Computed values

YBiO$_{2}$Se (Cmcm), biaxially strained by -1.2% in the (100) plane by GGA-PBEsol -> electron effective mass 0.54 m_e
Li$_{4}$OBr$_{2}$ (I4/mmm), +2% (110) biaxial strain, out-of-plane dimension fixed by r²SCAN-L -> electron effective mass 0.46 m_e
Cs₂TiI₃Cl₃ (Fmm2) by r²SCAN (remark: doubtful) -> electron effective mass 2.09 m_e
BaBi$_{2}$O$_{4}$ (R$\bar{3}$m) by vdW-DF2 (remark: doubtful) -> electron effective mass 4.77 m_e
LaLuO$_{3}$ (P3m1), biaxially strained by -1.6% in the (11$\bar{2}$0) plane by mBJ (remark: doubtful) -> electron effective mass 7.16 m_e
GaAl$_{4}$PAs$_{4}$ (Imm2) by PBEsol+D3(BJ) (remark: doubtful) -> electron effective mass 0.32 m_e
Al$_{4}$ZrHfO$_{10}$ (Amm2) by r²SCAN -> electron effective mass 1.61 m_e
Mg$_{2}$SnS$_{4}$ (Fd$\bar{3}$m) by mTASK -> electron effective mass 0.20 m_e
Fr2NiF6 (Fm-3m), +1.5% biaxial strain in the (001) plane, other dimensions held by HSE (remark: doubtful) -> electron effective mass 5.29 m_e
ZnSe (R3m), +1.5% (0001) biaxial strain, out-of-plane dimension fixed by GGA-PBEsol -> electron effective mass 0.09 m_e; vs measured: unstrained ZnSe (zincblende): electron mass = 0.17 m_e (density-of-states)
C$_{2}$Cl$_{2}$FNS (P2$_{1}$2$_{1}$2$_{1}$), +3.6% (001) biaxial strain, out-of-plane dimension fixed by DFT-LDA (remark: doubtful: the differences between the cells may be largely numerical noise or rounding) -> electron effective mass 3.30 m_e
LaInCdTeSe2 (Pm) by r²SCAN+rVV10 -> electron effective mass 0.31 m_e
LuVAsO (Pmma) by r²SCAN+D3(BJ) -> electron effective mass 1.14 m_e
RbCuGe$_{2}$ (P4$_{2}$/mmc) by GGA-PBEsol (remark: doubtful: it relaxed to a cell whose proportions differ from the given one's by over 8%) -> electron effective mass 0.09 m_e
CaSiF₆ (No. 148) by sX-LDA -> electron effective mass 0.57 m_e
LiLa$_{2}$RuO$_{6}$ (P2$_{1}$/c), uniaxially strained by +2% along [100], zero transverse strain by GGA-PBEsol (remark: doubtful: the gap is so narrow that the bands may be inverted) -> electron effective mass 1.36 m_e
RbNiO6I (P312) by revTPSS (remark: doubtful) -> electron effective mass 3.17 m_e
C$_{6}$H$_{14}$Te$_{5}$ (C2), under 3 GPa pressure by HSE06+D3 (remark: doubtful) -> electron effective mass 1.02 m_e
tetragonal SrHfO$_{3}$ (I4/mcm), uniaxially strained by +1.5% along [110], zero transverse strain by r²SCAN -> electron effective mass 0.61 m_e
Hf$_{2}$CN$_{4}$ (P$\bar{3}$m1), biaxially strained by +2% in the (0001) plane by DFT-LDA -> electron effective mass 1.12 m_e
K$_{3}$Rb$_{2}$AuO$_{2}$Te (P$\bar{4}$m2) by DFT-LDA -> electron effective mass 0.90 m_e
In2Al4As5Sb (P3m1), +1% biaxial strain in the (0001) plane by HSE -> electron effective mass 0.11 m_e
F (Fmmm), under 4 GPa pressure by TASK -> electron effective mass 1.68 m_e
Y$_{3}$Sc$_{2}$In$_{2}$N$_{7}$ (I4/mmm) by GGA-PBEsol (remark: doubtful: the gap is so narrow that the bands may be inverted) -> electron effective mass 0.18 m_e